DFT results

PBEsol gives a (1 0 0)-oriented rutile-type ruthenium dioxide surface (4.5 Å slab) an electronic density of states near the Fermi level (within about 0.2 eV) of 0.934 states/eV per atom.

r2SCAN+SOC predicts that a (1 0 0)-oriented tetragonal IrMgZn2 surface (I4/mmm) (5.7 Å slab) (remark: doubtful) has an electronic density of states near the Fermi level (within about 0.2 eV) of 0.430 states/eV per atom.

HSE06 gives the (001) surface of Sb5Se8 (F-43m) (17.5 Å film) (remark: doubtful: the cells may differ in a second way, such as a distortion that only some of them made, so their differences needn't come from the stated change) an electronic density of states near the Fermi level (within about 0.2 eV) of 0.192 states/eV per atom.

HSE06 gives a (110) film of AsMnMo (roughly 8 angstroms thick, using the ordered phase's crystallographic axes, outermost manganese atoms replaced by titanium) an electronic density of states near the Fermi level (within about 0.2 eV) of 0.335 states/eV per atom.

PBEsol gives tetragonal Au3Pd4Sc (I4/mmm) an electronic density of states near the Fermi level (within about 0.2 eV) of 0.278 states/eV per atom, a Hill-averaged shear modulus GH of 56.06 GPa, a VRH Young's modulus of 152.0 GPa, a c11 of 232.2 GPa, a c12 of 128.3 GPa and a c13 of 161.6 GPa.

rVV10 gives a (1 1 0)-oriented B2 RuV surface (6.3 Å slab) an electronic density of states near the Fermi level (within about 0.2 eV) of 1.057 states/eV per atom.

PBEsol predicts that a (11-20)-oriented rhombohedral Ag2Ca4GaZn surface (R-3m) (7.7 Å slab) (remark: doubtful) has an electronic density of states near the Fermi level (within about 0.2 eV) of 0.844 states/eV per atom.

HSE06 gives the (100) surface of Rh3Cu (I4/mmm) (7.5 Å film) an electronic density of states near the Fermi level (within about 0.2 eV) of 0.817 states/eV per atom.

r2SCAN predicts that a (10-11)-oriented hexagonal Co6Si6Zr surface (P6/mmm) (11.0 Å slab) has an electronic density of states near the Fermi level (within about 0.2 eV) of 0.571 states/eV per atom.

PBEsol gives the (111) surface of Hf6Zr2N (Fm-3m) (15.4 Å film) an electronic density of states near the Fermi level (within about 0.2 eV) of 1.159 states/eV per atom.

PBEsol gives a (1 0 1)-oriented tetragonal PtY5Zn4 surface (P4/mmm) (13.8 Å slab) an electronic density of states near the Fermi level (within about 0.2 eV) of 1.004 states/eV per atom.

HSE06 gives a (110) film of CaIn4Zn (roughly 13 angstroms thick, using the ordered phase's crystallographic axes, outermost calcium atoms replaced by strontium) (remark: doubtful) an electronic density of states near the Fermi level (within about 0.2 eV) of 0.330 states/eV per atom.